We ran SevenNet-0 (machine-learned potential) on InGa2B2Sb5 in R3m (at 1.5 GPa) (remark: doubtful: it relaxed to a cell whose proportions differ from the given one's by over 8%) and found that its V/N is 24.5 Å3/atom.
When Ag3BiS4 in I-42m is calculated with DFT-HSE06, the V/N is 25.3 Å3/atom.
We ran CAM-B3LYP on monoclinic VLi5O5 in C2/m and found that its computed bandgap energy is 5.93 eV.
When orthorhombic Ni5Pt in Cmmm (with the lattice vectors of CoNi5) is calculated with DFT-PBEsol, the lowest ω_opt(Γ) (< 0 if imaginary) is 166.8 cm^-1.